DFT results

With PBEsol, we obtain for Au-site Ag (next to 12 Au) in PdAu7 in Fm-3m, No. 225 (3.57% Ag doping) (remark: doubtful: the k-mesh, or the interpolation on it, may be too coarse) an average DOS within approximately ±0.4 eV of the Fermi level of 0.284 states/eV per atom.
With HISS+SOC, we obtain for CaCu2S2 in P-3m1, No. 164 a calculated max. energy gap near EF of 2.999 eV and a calculated energy of the lowest unoccupied state relative to the highest occupied state of 2.999 eV.
With PBEsol, we obtain for Sc2ZrGa2 (101) in P4/mbm, No. 127 (d_slab = 12.3 Å) (remark: doubtful: the cells may differ in a second way, such as a distortion that only some of them made, so their differences needn't come from the stated change) an average DOS within approximately ±0.2 eV of the Fermi level of 1.078 states/eV per atom.
With rev-vdW-DF2, we obtain for In3TeF7 in Cm, No. 8 a volume of 22.7 Å3/atom.
Calculations on ordered Ba0.75Sr0.25 in Cmcm, No. 63 with HSE06 (remark: doubtful: it includes the strain energy of another functional's geometry) yield an E_form of 0.01 eV per atom.
With r²SCAN+SOC, we obtain for Ti4Si2CdSb5 in Cm, No. 8 (long dopant–dopant distance) an average DOS within approximately ±0.4 eV of the Fermi level of 0.541 states/eV per atom.
With r²SCAN+rVV10, we obtain for a neutral vacancy on the Ti sublattice (8-fold site) in Ti3Co5B2 in P4/mbm, No. 127 (40-atom cell, chemical potentials of the pure elements) (remark: doubtful) an E_form of 3.40 eV.
With PBEsol, we obtain for La-site K in LaCo2BP in I4mm, No. 107 (1 out of 5) an average DOS within approximately ±0.4 eV of the Fermi level of 0.573 states/eV per atom.
With HISS, we obtain for Mg2Pd5Al (100) in Pbam, No. 55 (d_slab = 8.1 Å) an average DOS within approximately ±0.2 eV of the Fermi level of 0.269 states/eV per atom.
Calculations on Ba2SnBiO6 in Fm-3m with LDA yield a calculated band gap Eg of 0.00 eV.
Calculations on La3AuS6 (110) in P-1, No. 2 (d_slab = 7.1 Å) with HSE06 yield a calculated Eg (direct) of 1.731 eV.
With SCAN+rVV10, we obtain for Hf4TaN4 (001) in I4/m, No. 87 (d_slab = 4.5 Å) an electron work function of 3.05 eV.
Calculations on Fe2Ni5 in R-3m, No. 166 with EAM (force field) yield a Hill-averaged shear modulus GH of 65.59 GPa, an aggregate Young's modulus Y (VRH) of 172.9 GPa, a C11 of 287.8 GPa, a C12 of 110.8 GPa, a C13 of 79.68 GPa and a C33 of 311.2 GPa.
Calculations on Au8Al (100) in C2/m, No. 12 (d_slab = 13.2 Å) with r2SCAN yield an average DOS within approximately ±0.2 eV of the Fermi level of 0.280 states/eV per atom.
Calculations on Hf substituting for Au in TiAu4 in I4/m (25% Hf) with r2SCAN yield an average DOS within approximately ±0.4 eV of the Fermi level of 0.693 states/eV per atom.
Calculations on Ni3Al8 in C2/m, No. 12 with PBEsol yield an average DOS within approximately ±0.4 eV of the Fermi level of 0.486 states/eV per atom.